Calculations on a scandium dopant on a zirconium site (ScZr) in a sheet of Hf2ZrS4Se2 (1/4 substitution) with r²SCAN yield an a-axis lattice constant of 6.393 Å, a b of 11.06 Å, a height difference Δz between the highest and lowest atoms of 3.225 Å, an average distance from the impurity site to the 6 nearest atoms of 2.623 Å and a per-atom area change ΔA/A0 of -0.737 %. Calculations on Cr substituting for Al in rhombohedral BiAlO3 in R3c (1 in 8) with r²SCAN yield a net magnetic moment of the simulation cell (spin only) of 3 μB and a largest atomic spin magnetic moment of 2.518 μB. Calculations on the (010) facet of orthorhombic MgHg4SeTe4 in Imm2, no. 44 (6.8 Å thick) with LDA yield an electron affinity (EA) of 4.32 eV. With HSE, we obtain for neutral antisite antimony on the palladium sublattice (SbPd) (11-fold site) in hexagonal BaPd6Sb4 in P-6m2, no. 187 (simulation box of 33 atoms) a density of electronic states g(E) within roughly 0.4 eV on either side of the Fermi level of 0.337 states/eV per atom. Calculations on monoclinic Nb3WMo6 in P2_1/m, no. 11 with r²SCAN+SOC yield a density of electronic states g(E) within roughly 0.4 eV on either side of the Fermi level of 0.498 states/eV per atom. Calculations on the (100) facet of tetragonal WMo in P4/nmm, no. 129 (11.1 Å thick) with LDA (remark: doubtful) yield a density of electronic states g(E) within roughly 0.2 eV on either side of the Fermi level of 0.725 states/eV per atom. Calculations on the (010) facet of orthorhombic titanium monosilicide in Cmcm, no. 63 (9.3 Å thick) with LDA yield a density of electronic states g(E) within roughly 0.2 eV on either side of the Fermi level of 0.936 states/eV per atom. Calculations on monoclinic Mg3Se2Te in Cm, no. 8 with GGA-PBEsol yield a B0 of 43 GPa. With GGA-PBEsol, we obtain for a neutral aluminum interstitial (Al_i) in orthorhombic Ga2Al5P7 in Imm2, no. 44 (28-atom simulation cell, with respect to the elemental phases) an energy of formation of 3.46 eV. Calculations on orthorhombic Ca2NiCuSn4 in Amm2, no. 38 with LDA yield a density of electronic states g(E) within roughly 0.2 eV on either side of the Fermi level of 0.386 states/eV per atom. Calculations on the (010) facet of monoclinic Mg2Nb2O7 in C2/m, no. 12 (13.1 Å thick) with rev-vdW-DF2 yield an ionisation energy of 7.23 eV. With r²SCAN, we obtain for a germanium dopant on an aluminum site (GeAl) (next to 2 As and 2 Se) in tetragonal CuAl3As2Se2 in P-4m2, no. 115 (1/12 substitution) an a-axis lattice constant of 3.989 Å, a unit cell dimension c of 11.27 Å, an average distance from the impurity site to the 4 nearest atoms of 2.545 Å and a volume change per atom of 0.888 %.